First-principles data

formula, case, method, remark, core-level Si 2p binding-energy shift (relative to the mean line inside the Si without the defect) [eV]
SiO2 on Si(001) (model 3), Si atom (bonded to 1 O at 1.64 Å and 3 Si at 2.33 to 2.35 Å; 2.9 Å from the defect's centre; 2.4 Å into the Si from the interface) at a regular Si-Si bond with added F (charge 0; spin moment 1 μB; 0.5 Å into the Si from the interface) in a stack, r²SCAN ΔSCF on HSE06 geometries, "atoms' shifts narrowly missed their lab check; one small model of the interface; the mean of any spin-split line; the passivant doesn't stay bonded at the defect; the named bond stays whole, and another breaks; the frozen core made Si's shifts 12% too large in test molecules", 0.58